Compound; System; Method; Remark; Energy of the transition state relative to the neutral passivated site alone and a hole at the valence edge of Si0.75Ge0.25 [eV]; Energy of the final state relative to the neutral passivated site alone and a hole at the valence edge of Si0.75Ge0.25 [eV]
SiO2/Si0.75Ge0.25(001) strained to Si; Si dangling bond (backed by two Si and one Ge, a model of the Pb1 centre) near the interface, 1.0 Å into the Si0.75Ge0.25 from interface 1, total charge +1, reaction: Si-H → bare Si + H in a nearby bond; HISS; "one path at one site in one model; the same calculation in HSE06 missed its lab check"; 2.54; 1.83